Calculated properties

Task: estimate the r²SCAN result for β-Ga2O3.
Answer: density 5.93 g/cm3, ΔE vs. competing phases -335 meV per atom and atomization energy per atom 4.93 eV/atom
Experimentally, it has a density of 5.863 g/cm³ (β) and a cohesive energy of 4.9031 eV per atom (β, monoclinic, 0 K).

Task: estimate the r²SCAN result for CaSc8SiS10 in P1.
Answer: formation energy -2.07 eV/atom

Task: estimate the r²SCAN result for the (010) surface of IrGe in Pnma.
Answer: γ_surf 1.72 J/m2

Task: estimate the r²SCANh result for TlZn7Be6PS13 in R3.
Answer: theoretical bandgap 2.49 eV